DFT results

ordered Hf$_{0.25}$Ti$_{0.75}$ (P4/mmm), +6.75% shear strain between [110] and [001] | DFT (PBE) | density of states within about 0.2 eV of the Fermi level: 1.755 states/eV per atom | energy relative to the unstrained cell: 15.32 meV/atom | shear stress: 3.803 GPa
BiNb$_{2}$SbS$_{4}$ (P$\bar{3}$m1), on the lattice of BiNb2AsS4 | WC (remark: doubtful) | density of states within about 0.2 eV of the Fermi level: 0.207 states/eV per atom
Co-Ni-Cu compound CoNiCu$_{2}$ (Pmm2), +1% uniaxial strain along [001] | r2SCAN meta-GGA | density of states within about 0.2 eV of the Fermi level: 0.674 states/eV per atom | mean Fermi velocity: 3.684 10⁵ m/s | spin polarisation near the Fermi level: -48.90 % | largest spin moment on one atom: 1.972 μB
ZrPtSb$_{2}$Br$_{2}$ (Pm) | rVV10 | density of states within about 0.2 eV of the Fermi level: 0.422 states/eV per atom
MoIrGe$_{2}$ (molybdenum iridium germanide) (P2$_{1}$), -2.4% biaxial strain in the (001) plane, other dimensions held | DFT (PBE) | density of states within about 0.2 eV of the Fermi level: 0.602 states/eV per atom
BiTaC$_{2}$ (bismuth tantalum carbide) (P3m1) | r2SCAN+rVV10 | density of states within about 0.2 eV of the Fermi level: 0.346 states/eV per atom
Ti$_{2}$CS$_{2}$ (I4/mmm), at 8 GPa | DFT (PBE) (remark: doubtful) | density of states within about 0.2 eV of the Fermi level: 0.296 states/eV per atom
Ti$_{2}$V$_{2}$Si$_{3}$Hf (Pmmm) | r2SCAN meta-GGA | density of states within about 0.2 eV of the Fermi level: 0.691 states/eV per atom
MoReS$_{4}$ (molybdenum rhenium sulfide) (P$\bar{6}$m2) | rVV10 | density of states within about 0.2 eV of the Fermi level: 0.539 states/eV per atom | spin polarisation near the Fermi level: 24.55 % | largest spin moment on one atom: 0.377 μB
L10 NiFe, +0.75% uniaxial strain along [001] | WC | density of states within about 0.2 eV of the Fermi level: 0.654 states/eV per atom | mean Fermi velocity: 4.557 10⁵ m/s | spin polarisation near the Fermi level: -38.65 % | largest spin moment on one atom: 2.607 μB; vs lab value: unstrained Fe0.5Ni0.5 (alloy, Fm-3m): ordered moment = 2.54 μB (single crystal, for Fe, 300 K, disordered, neutron scattering)
TaSTe (R3m), on the lattice of ReSTe | r2SCAN+D3(BJ) | density of states within about 0.2 eV of the Fermi level: 1.474 states/eV per atom | mean Fermi velocity: 1.702 10⁵ m/s
TiZnGa2 (P4/mmm), +1% uniaxial strain along [001] | DFT (PBEsol) | density of states within about 0.2 eV of the Fermi level: 0.306 states/eV per atom | mean Fermi velocity: 6.355 10⁵ m/s